DFT results

formula, symmetry, functional, result, experiment
Sc2Ru5ZnSi2, P4/mbm, r²SCAN, magnetic moment at the Sc site -0.04 μ_B, -
Mn6Ga2C, P4/mmm, r²SCAN, magnetic moment at the Ga site -0.08 μ_B; magnetic moment at the C site -0.23 μ_B, -
Ti4CoPd, P4/mmm, r²SCAN, magnetic moment at the Co site 1.26 μ_B, -
MnTa4S8, P63/mmc, r²SCAN, magnetic moment at the Mn site 4.12 μ_B, "Mn0.25TaS2 (alloy): ordered moment 4.2 μB (for Mn, 4.2 K)"